We ran r2SCAN on a neutral vacant N site (VN) in LiSi₆N₄ [#1] and found that its ΔM_tot per vacancy is 0.00 μB.
We ran r2SCAN on TiAl₇ [#225] and found that its magnetic moment is 0.00 Bohr magnetons per atom.
We ran r2SCAN on K2PbOTe [P-1] and found that its formation energy from the elements is -1.17 eV per atom.
When a neutral vacant S site (VS) in Ba₂Sr₆LaAsS₈ [#136] is calculated with r2SCAN+rVV10, the ΔM_tot per vacancy is 0.96 μB.
We ran the study of a defect in HSE06 (with r2SCAN's lattice and size correction) on Tc incorporated on the Mo sublattice (TcMo) in Ac₂Mo₃O₁₂ [#15] and found that its EC − ED of the dopant (HSE06) is 2.26 eV, its HSE06 defect acceptor level above the VBM is 4.07 eV and its HSE06-calculated depth ΔE of the deepest defect level from the closer of Ec and Ev is 2.26 eV.
When ScHf₃O₆ [#35] is calculated with r2SCAN, the mean atomic volume is 10.8 A^3/atom.
When BaCu₂O₄ [#74] is calculated with HSEsol, the computed Eg (direct) is 3.29 eV, the volumetric mass density is 5.13 g/cm^3 and the energy relative to competing phases is 49 meV per atom.
We ran r2SCAN on the (0001) surface plane of ScBC [#194] and found that its work function φ is 3.81 eV.
When MgBe₂Te₂Se [#156] is calculated with HSE06, the computed band gap is 2.80 eV.
We ran HSE06 on KBaGaTeO₆ [#216] and found that its computed band gap is 1.20 eV.
When InRh(BO₃)₂ [#148] is calculated with HSE06, the computed Eg (direct) is 4.10 eV.
We ran HSE06 on NaAgF₄ [#36] and found that its computed band gap is 3.59 eV.